Computed values

Task: estimate the DFT (r2SCAN) result for NiAs-type MgTe (+1.5% biaxial strain in the (11-20) plane) (remark: without LO-TO splitting).
Answer: ω_max(Γ) 300 cm⁻¹